{"formula": "bare Cu(100)", "case": "surface Cu atom (bonded to 8 Cu, and to Cl and Mo of the adsorbate; level with the adsorbate-free surface's top heavy atom) beside intact adsorbed MoO2Cl2, coverage 0.99 per nm²", "xc": "r2SCAN+rVV10", "remark": "at best metastable, as a reacted form is lower", "length of the shortest copper–copper bond [Å]": 2.47, "longest Cu–Cu bond [Å]": 2.67, "Cu(surface)-Cl(adsorbate) bond distance [Å]": 2.48, "Cu(surface)-Mo(adsorbate) bond distance [Å]": 2.55}